Calculated properties

We ran DFT-r2SCAN on ScHf2As3 (No. 12) and found that its ρλ along the worst axis is 35.9 ×10⁻¹⁶ Ω m².

We ran r2SCAN+rVV10 on NaCd2Cl5 (No. 63) and found that its mean atoms-in-molecules (AIM) charge on Na is 0.88 e, its mean atoms-in-molecules (AIM) charge on Cd is 1.24 e and its mean atoms-in-molecules (AIM) charge on Cl is -0.67 e.

We ran r2SCAN+rVV10 on Sr8BiSb3I4 (No. 166) and found that its mean atoms-in-molecules (AIM) charge on Sr is 1.44 e, its mean atoms-in-molecules (AIM) charge on Bi is -1.96 e, its mean atoms-in-molecules (AIM) charge on Sb is -2.01 e and its mean atoms-in-molecules (AIM) charge on I is -0.88 e.

When Mg3Pd12In (No. 123) is calculated with DFT-r2SCAN (remark: metallic, and in good metals electrons carry most of the heat), the B/G is 3.52, the longitudinal sound velocity vL is 4.54 km/s, the speed of sound (transverse waves) is 2.06 km/s, the average speed of sound is 2.32 km/s, the Debye temperature θD is 278 K and the lower limit of lattice thermal conductivity is 0.78 W/mK.

When La2Rh4IrB4 (No. 69) is calculated with DFT-r2SCAN, the magnitude of CQ(B) is 0.638 MHz and the highest NQR transition frequency for B is 0.362 MHz.

We ran DFT-HSE06 on Lu3AlO6 (No. 36) and found that its calculated minimum vertical gap between the valence and conduction bands is 5.89 eV and its calculated electronic band gap Eg with SOC included is 5.71 eV.

We ran DFT-r2SCAN on Ni3Au2Ga2 (No. 166) and found that its intraband plasma frequency is 5.65 eV, its root mean square (RMS) electron velocity on the Fermi surface is 5.63 ×10⁵ m/s, its bulk resistivity × electron mean free path is 8.93 ×10⁻¹⁶ Ω m², its lowest Drude plasma frequency is 5.20 eV, its max. plasma freq. is 5.86 eV and its electrical resistivity times electron mean free path (ρ·λ) for transport along the best axis is 8.52 ×10⁻¹⁶ Ω m².

We ran r2SCAN+U on orthorhombic vanadium(III) phosphate (No. 63) and found that its average electron effective mass is 4.10 mₑ.

When C16H16Se2 (P21/c) is calculated with r2SCAN+rVV10, the distance to the convex hull is 149 meV/atom, the cohesive energy per atom is 4.89 eV/atom and the mass density is 1.91 g/cm³.

We ran r2SCAN with spin–orbit coupling on K3NaTh2O6 (No. 15) and found that its valence-band spin splitting Δv is 0.00 meV, its spin-splitting coefficient αVB is 0.00 eV Å, its CB spin splitting is 0.00 meV and its conduction-band spin-splitting coefficient α is 0.00 eV Å.

We ran r2SCAN+rVV10 on Y6NiBr10 (P-1) and found that its mean Y Bader volume is 16.3 Å3, its mean Ni Bader volume is 32.4 Å3 and its mean Br Bader volume is 38.0 Å3.

We ran DFT-r2SCAN on RhIr2Zn8 (No. 71) and found that its unscreened intraband plasma energy is 4.63 eV, its smallest eigenvalue of the unscreened plasma frequency tensor is 3.20 eV, its first (lowest) plasmon energy is 15.54 eV, its plasmonic FOM (−Re ε/Im ε) at 633 nm is 0.17, its percentage of solar radiation absorbed by an opaque slab is 41 % and its fraction of daylight transmitted by a 10-nm-thick film is 26 %.